First-principles data

AgInTe2 (space group Pna21), (010) surface, 9.1 Å film by N12-SX -> VBM depth below vacuum 5.48 eV
YHBrI (space group P6$_{3}$mc, No. 186), two-dimensional (2D) nanosheet, 2 layers by LDA (remark: doubtful) -> CBM depth below vacuum 2.95 eV
Fe (space group Fm$\bar{3}$m, No. 225), Li$_{\mathrm{Fe}}$ center, 1 in 27 by HSE12s -> N(E) within ~0.4 eV of E$_{F}$ 0.497 states/eV per atom, spin polarisation in the vicinity of the Fermi level -65.30 %, maximum spin magnetic moment on a single atom 3.416 Bohr magnetons
Ti$_{3}$N (space group R$\bar{3}$c, No. 167), Sn$_{\mathrm{Ti}}$ center, 1 in 24 by r²SCAN -> lattice constant a 5.144 Å, c-axis lattice parameter 14.50 Å, average distance from the dopant site to its 2 nearest neighbors 2.461 Å, volumetric strain based on volume per atom 1.053 %
Al$_{5}$InPAs$_{5}$ (space group P3m1, No. 156), neutral As$_{\mathrm{i}}$ center, 48-atom cell by LDA -> calculated E$_{LUMO}$ − E$_{HOMO}$ 0.000 eV
(100) MnGe$_{4}$Se$_{5}$ surface (space group I4, No. 79), 8.7 Å film by HSE06 -> CBM depth below vacuum 3.15 eV
CuThPO (space group P4/nmm, No. 129) by HSE12s+SOC -> N(E) within ~0.2 eV of E$_{F}$ 0.019 states/eV per atom
Al$_{2}$Ga$_{2}$NP$_{3}$ (space group P1, No. 1), neutral V$_{\mathrm{P}}$ center (site 2 of 3), 32-atom cell by HSE06 (remark: doubtful: the moment doesn't fit the electron count, so bands are partly filled on this k-mesh) -> calculated maximum gap around the Fermi energy 0.977 eV, calculated E$_{LUMO}$ − E$_{HOMO}$ 0.000 eV, net spin magnetic moment per cell 0.750 Bohr magnetons, maximum spin magnetic moment on a single atom 0.096 Bohr magnetons
(010) Al$_{4}$TaTi surface (space group Cmcm, No. 63), 12.2 Å film by HSE06 (remark: doubtful: it includes the strain energy of another functional's geometry) -> surface energy per unit area 1.86 J m⁻²
(100) ZrSbSe surface (space group Immm, No. 71), 3.8 Å film by PBEsol -> surface energy per unit area 0.95 J m⁻²
Ga5AlP3Sb3 (space group Pmm2), neutral P vacancy (site 3 of 3), 24-atom cell, from the pure elements by PBEsol -> energy of formation 2.91 eV
WHfSi (space group Pnma, No. 62), K$_{\mathrm{Hf}}$ center, 1 in 8 by r²SCAN -> lattice constant a 6.980 Å, b-axis lattice constant 3.525 Å, c-axis lattice parameter 8.207 Å, average distance from the dopant site to its 9 nearest neighbors 2.952 Å, volumetric strain based on volume per atom 2.370 %
HfCuNS (space group R$\bar{3}$m, No. 166), O$_{\mathrm{S}}$ center, 1 in 8 by MACE-MPA-0 (machine-learned potential) -> ΔE$_{sub}$ -1.45 eV
Hf3Nb4C2N5 (space group P1) by r2SCAN+rVV10 -> N(E) within ~0.4 eV of E$_{F}$ 0.325 states/eV per atom
LaAg2AlIn (space group P4/mmm) by vdW-DF3-opt1 -> V/N 22.5 Å³/atom
IrAsTe (space group P2$_{1}$3, No. 198) by AM05 -> photon energy at which the absorption coefficient reaches 10 μm⁻¹ 1.744 eV, reflectance (589 nm) 52.76 %, 589 nm refractive index 5.957, extinction coefficient k at 589 nm 1.429, 193 nm refractive index 1.444, extinction coefficient k at 193 nm 2.501
Ga$_{5}$ZnO$_{8}$ (space group I$\bar{4}$m2, No. 119), neutral V$_{\mathrm{O}}$ center (next to 4 Ga), 28-atom cell by r²SCAN -> average outward breathing displacement of the defect's nearest neighbours -0.109 Å, largest displacement of a host atom 0.255 Å
La$_{2}$GeBr$_{2}$ (space group P$\bar{3}$m1, No. 164), P$_{\mathrm{Ge}}$ center, 1 in 7 by r2SCAN+D3(BJ) -> lattice constant a 4.386 Å, c-axis lattice parameter 9.919 Å, average distance from the dopant site to its 6 nearest neighbors 3.036 Å, volumetric strain based on volume per atom -1.074 %
MgSrBa$_{2}$ (space group P4mm, No. 99), neutral V$_{\mathrm{Ba}}$ center (12-fold site), 32-atom cell, from the pure elements by HSE06 (remark: doubtful: it includes the strain energy of another functional's geometry) -> energy of formation 0.80 eV
AlCuMg$_{2}$Se$_{4}$ (space group I$\bar{4}$2m, No. 121), Zn$_{\mathrm{Mg}}$ center, 1 in 8 by PBEsol -> ΔE$_{sub}$ 1.06 eV
(10$\bar{1}$0) SnBr$_{2}$ surface (space group P6$_{3}$/m, No. 176), 14.3 Å film by LDA -> CBM depth below vacuum 4.14 eV
(010) Mo$_{13}$V$_{2}$ surface (space group P$\bar{1}$, No. 2), 12.7 Å film by r²SCAN -> average nearest-neighbor distance 2.595 Å, vertical distance between the film's topmost and bottommost nuclei 11.14 Å, closest atom–atom distance 2.498 Å
Sn$_{2}$AlMgSr (space group I$\bar{4}$m2, No. 119), neutral N$_{\mathrm{i}}$ center, 45-atom cell, from the pure elements by PBEsol -> energy of formation -0.24 eV
Ta$_{5}$Si$_{3}$ (space group Fmmm, No. 69) by r²SCAN -> lattice constant a 9.226 Å, b-axis lattice constant 9.234 Å, c-axis lattice parameter 11.86 Å